non-crystalline InGaZnO<sub>4</sub>, O atom (neighbours Ga at 1.76 Å (which has 4 O), In at 1.99 Å (4 O); 3.55 Å from the defect) at an O vacancy holding one H (charge -1; as H on metal; the missing O was bonded to 2 In and 1 Zn; nearest metals In at 1.9 Å, Zn at 2.2 Å, In at 2.2 Å, Ga at 3.3 Å and Ga at 3.6 Å)
functional: LAK ΔSCF on r2SCAN geometries
remark: not checked against measurements; a learned potential made the glass; it may ionize in a larger cell; metals trap two of the electrons, and in HSE06 such forms are almost never as stable as charge +1; includes a lasting rearrangement of the glass; without the cell's charged background, about 0.2 eV higher per unit of positive charge
ΔBE(O 1s) relative to the O mean in the defect-free film: -0.91 eV

a-SiO<sub>2</sub> surface with OH coverage of 4.1 nm⁻², etch step (*O)SiF3 + MeOH(g) → *OH + SiF3(OCH3)(g) (MeOH breaking the last Si-O back bond; once the site has reacted with 2 HF), at the Si that starts bonded to F at 1.56, F at 1.57, F at 1.57 and O at 1.60 Å, whose 1.60 Å bond breaks, 1.45 nm² cell
functional: transition-state theory on r2SCAN+rVV10
remark: this method missed its lab check on barriers; one patch of a glass that a learned potential made; one site of one small amorphous model; the surface is metastable, as it has a lower form
log10(r/s⁻¹) for barrier crossing per vacant site from the gas at 1 Torr and 25 °C: -5.8
log10(r/s⁻¹) for barrier crossing per vacant site from the gas at 1 Torr and 250 °C: -2.9
log10(r/s⁻¹) for barrier crossing per vacant site from the gas at 1 Torr and 600 °C: -1.2
decadic logarithm of the barrier-crossing rate constant in s⁻¹ from the adsorbed state at 25 °C: -4.9
decadic logarithm of the barrier-crossing rate constant in s⁻¹ from the adsorbed state at 250 °C: 3.1
decadic logarithm of the barrier-crossing rate constant in s⁻¹ from the adsorbed state at 600 °C: 7.3

Ag (silver) in Fm-3m, No. 225, free-standing 0.48 nm diameter [110] nanowire, 3 atoms per repeat
functional: r²SCAN
proportion of bulk bonds up to 3.48 Å long missing from the unrelaxed as-cut structure: 56 %
share of atoms with fewer nearest neighbours than in the bulk (ideal cut): 100 %

wurtzite Al0.75Sc0.25N with Lu on 8.33% of the cation sites, stress-free, one quasi-random Al32Sc12Lu4N48 cell, single domain
functional: r²SCAN
remark: the same calculation in r2SCAN+rVV10 missed its lab check
piezoelectric coefficient d<sub>33</sub>: 18.1 pm/V
piezoelectric coefficient d<sub>31</sub>: -6.8 pm/V
piezoelectric coefficient d<sub>15</sub>: -2.5 pm/V
effective thin-film piezoelectric constant d33,f, clamped in plane, along c: 10.37 pm/V

diamond(100)-(2×1), with one H on each dimer atom, band of the C-H stretch of CH bonded to three C (mixed with the motion of the slab's own bonds; 16 modes per cell), 1.0 nm² cell
functional: r2SCAN+rVV10
harmonic frequency ω of the band's lowest-frequency mode: 3009 1/cm
harmonic frequency ω of the band's highest-frequency mode: 3040 1/cm
harmonic frequency ω seen with the IR field perpendicular to the surface plane: 3040 1/cm
harmonic frequency ω as probed by a surface-parallel IR field: 3013 1/cm

P-substituted Σ5 (210)[001] STGB (Ni site) of CsCl-type NiAl, 1.36 solute atoms per nm²
functional: LAK + Landauer transport
remark: the same calculation in r2SCAN missed its lab check on pure metals' clean boundaries; may not be converged
RA_doped − RA_clean: 0.218 fΩ m²
area-normalized resistance: 1.07 fΩ m²
mean electron reflection probability: 52.0 %
Landauer conductance per unit area: 0.4867 ×10¹⁵ S/m²

a-GaZnO (Ga:Zn = 1:1), O atom (bonded to 2 Ga and 1 Zn; 2.96 Å from the defect) (the lower in coupling of 2 such) at an O vacancy holding one H (charge +1; as H on metal; the missing O was bonded to 1 Ga and 3 Zn; nearest metals Zn at 1.7 Å, Zn at 1.8 Å, Zn at 2.6 Å, Ga at 3.2 Å and Ga at 3.2 Å)
functional: r²SCAN
remark: such values missed their lab check; a learned potential made the glass; includes a lasting rearrangement of the glass; the sign means little, as η is near 1
nuclear quadrupole coupling constant C_Q of ¹⁷O: -5.19 MHz
quadrupole asymmetry parameter η: 0.99

4H-silicon carbide, C-C pair (C<sub>Si</sub>–C<sub>i</sub>), 4H polytype, charge -1, Cs symmetry, local vibrational mode: the 2nd highest of 2
functional: r²SCAN
E<sub>kin</sub>(atom)/E<sub>kin</sub>(mode) for the other of the two C atoms in the defect: 0.53
proportion of the vibrational mode's kinetic energy localised on one carbon atom 1.51 Å from the defect's carbon: 0.34
proportion of the vibrational mode's kinetic energy localised on one carbon atom 1.54 Å from the defect's carbon: 0.07
fraction of the mode's kinetic energy on one of the two C atoms of the defect: 0.03
polar angle θ of the displacement relative to c (other C of the two in the defect): 18 °

wurtzite GaN co-doped with Ca (25% of cation sites) and Si (25% of cation sites), stress-free, one quasi-random Ga24Ca12Si12N48 cell, single domain
functional: GGA-PBEsol
remark: the same calculation in r2SCAN+rVV10 missed its lab check
piezoelectric coefficient d<sub>33</sub>: 8.1 pm/V
piezoelectric coefficient d<sub>31</sub>: -3.4 pm/V
piezoelectric coefficient d<sub>15</sub>: -3.0 pm/V
effective thin-film piezoelectric constant d33,f, clamped in plane, along c: 5.20 pm/V

otherwise H-saturated Si(001)(2×1), reaction SiH3Cl(g) → SiH3* + Cl* (dissociative adsorption) at the two atoms of one dimer (bare Ge and bare Ge), 2.36 nm² cell
functional: transition-state theory on ωB97M-V//r2SCAN+rVV10
remark: r2SCAN+rVV10 missed its lab check on barriers
log10(rate/s⁻¹) per free site from the gas at 1 Torr, 400 °C: 1.5
log10(rate/s⁻¹) per free site from the gas at 1 Torr, 600 °C: 1.7
log10(rate/s⁻¹) per free site from the gas at 1 Torr, 800 °C: 1.8
log10(rate/s⁻¹) per free site from the gas at 1 Torr, 1000 °C: 2.0
log k (base 10, s⁻¹) referenced to the adsorbed state, T = 400 °C: 8.1
log k (base 10, s⁻¹) referenced to the adsorbed state, T = 600 °C: 8.9

monoclinic hafnium oxide, F-H pair (F<sub>i</sub>–H<sub>i</sub>), charge 0, C1 symmetry
functional: PBEsol at r2SCAN's lattice
d(H–O) at the defect: 0.990 Å
H···A distance (A = nearest acceptor faced by the defect H, here O): 1.794 Å
minimum F-Hf bond distance at the defect site: 2.099 Å

Si<sub>36</sub>O<sub>75</sub>H<sub>6</sub> model of amorphous SiO<sub>2</sub> with a 1:6 OH-to-Si ratio, one CH4 molecule, at one cell's lowest site, centred 3 Å from the nearest atom of the undisturbed glass, closest contact H to O 2.53 Å
functional: rev-vdW-DF2 on r2SCAN+rVV10 geometries
remark: not checked against measurements; the glass is a bond-switching model
solution energy E<sub>sol</sub> (gas-phase reference, negative = bound): -0.23 eV

an isolated pair of neutral H and As atoms, lowest electronic state found, classical scattering by the repulsive part of the potential, by centre-of-mass energy
functional: scalar-relativistic r2SCAN
remark: not checked against measurements
transport cross section at 100 eV: 0.883 Å²
transport cross section at 300 eV: 0.382 Å²
transport cross section at 1000 eV: 0.135 Å²
transport cross section at 3000 eV: 0.0427 Å²

reaction Ta(N(CH3)2)3(NH)* → Ta(N(CH3)2)2(NH)* + N(CH3)2* on N-terminated ε-TaN(10-11)
functional: optB88-vdW//rev-vdW-DF2
remark: the same calculation in rev-vdW-DF2 missed its lab check; no saddle was found on the path
ΔE<sub>max</sub> of the proposed path vs. adsorbed reactant: 0.41 eV

Pca2₁ ZrO<sub>2</sub> with 3.12% Sc on cation sites and 1.56% F on anion sites, stress-free, one quasi-random Zr31ScO63F cell, single domain, axis 1 the long one and 3 along the polarization as counted from fluorite
functional: GGA-PBEsol
remark: not checked against measurements
piezoelectric coefficient e<sub>33</sub>: -1.48 C/m2
piezoelectric coefficient e<sub>31</sub>: -1.54 C/m2
piezoelectric coefficient e<sub>32</sub>: -1.76 C/m2
piezoelectric coefficient e<sub>15</sub>: -0.27 C/m2
piezoelectric coefficient e<sub>24</sub>: 0.74 C/m2

C11b MoSi<sub>2</sub>(110)/TiN(111)/C11b MoSi<sub>2</sub>(110) junction with 3 atomic layers of N-terminated rock-salt TiN, listed from the bottom up, matched at 3:7:3 surface cells, strained by up to 0.8%, each crystal's close-packed rows turned from the last one's by 19° then 19°
functional: PBEsol + Landauer transport
remark: the same calculation in r2SCAN missed its lab check on sharp joins of pure metals; an idealized interface; sensitive to the cell, as the crystal has few channels
area-normalized resistance: 15.7 fΩ m²
mean electron reflection probability: 65.7 %
Landauer conductance per unit area: 0.04191 ×10¹⁵ S/m²